Computed values

At the r²SCAN level, MgZn5O6 (C222) (-0.8% biaxial strain parallel to (010)) (remark: doubtful: the pseudopotential, basis or grid may have caused an error) shows a mean electron mass of 0.23 electron masses.

At the PBEsol level, Mn2PdNi6 (C2/m) shows a net moment of 1.08 μB per atom.

At the LAK level, NiSi (C2/c) (remark: doubtful: it includes the strain energy of another functional's geometry) shows an energy relative to the Pmmn order of 126.7 meV/atom.

According to mTASK, Cd2HgSSe2 (P-3m1) has a reflectance at 589 nm of 28.66 %, a refractive index at 589 nm of 3.265, an extinction coefficient at 589 nm of 0.342, a refractive index at 193 nm of 1.525 and an extinction coefficient at 193 nm of 1.838.